Simulation summary

r2SCAN meta-GGA run on CoNiPt₂Ti₂Zn₂ (P-4m2, tetragonal) finished: size of the spin moment per cobalt atom with spin-orbit interaction included = 1.63 μ_B, size of the spin moment per nickel atom with spin-orbit interaction included = 0.00 μ_B, total spin moment (SOC included) = 0.00 μB per formula unit
r²SCAN+U run on CoEu₂O₁₄S₂Te₂ (P-1, triclinic) finished: europium 5d density of states at the Fermi energy per eV per europium atom = 0.017, europium 4f density of states at the Fermi energy per eV per europium atom = 2.67, cobalt 3d density of states at the Fermi energy per eV per cobalt atom = 0.41, tellurium 5s density of states at the Fermi energy per eV per tellurium atom = 0.003, tellurium 5p density of states at the Fermi energy per eV per tellurium atom = 0.021, sulfur 3p density of states at the Fermi energy per eV per sulfur atom = 0.002